First-principles data

Compound & Space group & Case & Theory & Remark & Result \\
\hline
rock-salt calcia & #225 & -1% (111) biaxial strain & MS0 & - & E(ε) − E(0) 2.418 meV/atom; direction-averaged in-plane stress σip (positive for tension) -2.638 GPa \\
Cu2Sn3 & #164 & - & rMS-RPBEl & doubtful: it includes the strain energy of another functional's geometry & E_form 0.06 eV atom⁻¹ \\
LiTiRuSb & F-43m & - & PBEsol & - & elastic stiffness c44 90.64 GPa; VRH Poisson's ratio 0.301; longitudinal sound speed in the polycrystalline material 5.633 km s⁻¹; S-wave velocity of the polycrystalline material 3.004 km s⁻¹; Debye temperature from elastic constants 405.7 K \\
IrCd2 & #225 & at the lattice parameters of IrIn2 & N12-SX & - & calculated Eg 0.00 eV \\